DFT results

[r2SCAN+U] LaCr(PO4)2 in P-3, No. 147, at a temperature of 300 K: frequency at 50% cumulative lattice thermal conductivity for 100 nm grains = 147 cm⁻¹, frequency at 90% cumulative lattice thermal conductivity for 100 nm grains = 373 cm⁻¹
[DFT-r2SCAN] LaSiF7 in P21/c, at 300 K: frequency at 50% cumulative lattice thermal conductivity for 100 nm grains = 48 cm⁻¹, frequency at 90% cumulative lattice thermal conductivity for 100 nm grains = 370 cm⁻¹
[DFT-r2SCAN] RuS2 in Pnnm, at 600 K: frequency at 50% cumulative lattice thermal conductivity for 100 nm grains = 139 cm⁻¹, frequency at 90% cumulative lattice thermal conductivity for 100 nm grains = 293 cm⁻¹
[r2SCAN+U] NiSn(BO3)2 in R-3, No. 148, at a temperature of 600 K: frequency at 50% cumulative lattice thermal conductivity for 100 nm grains = 111 cm⁻¹, frequency at 90% cumulative lattice thermal conductivity for 100 nm grains = 281 cm⁻¹
[DFT-r2SCAN] Sr11Ir4O24 in I4_1/a, No. 88, at a temperature of 300 K: frequency at 50% cumulative lattice thermal conductivity for 100 nm grains = 35 cm⁻¹, frequency at 90% cumulative lattice thermal conductivity for 100 nm grains = 166 cm⁻¹
[r2SCAN+rVV10] TaCl4 in C2/m, No. 12, at a temperature of 600 K: frequency at 50% cumulative lattice thermal conductivity for 100 nm grains = 49 cm⁻¹, frequency at 90% cumulative lattice thermal conductivity for 100 nm grains = 141 cm⁻¹
[DFT-r2SCAN] LaMnOTe2 in C2/m, at 300 K: frequency at 50% cumulative lattice thermal conductivity for 100 nm grains = 55 cm⁻¹, frequency at 90% cumulative lattice thermal conductivity for 100 nm grains = 96 cm⁻¹
[DFT-r2SCAN] CaZnP in C2/m, No. 12, at a temperature of 300 K: frequency at 50% cumulative lattice thermal conductivity for 100 nm grains = 73 cm⁻¹, frequency at 90% cumulative lattice thermal conductivity for 100 nm grains = 191 cm⁻¹